LDA predicts that ordered YZn0.5Hg0.5 (Fm-3m) (remark: doubtful: it includes the strain energy of another functional's geometry) has a ΔE_mix vs. Pm-3m YZn and Pm-3m YHg of 6.942 meV per atom.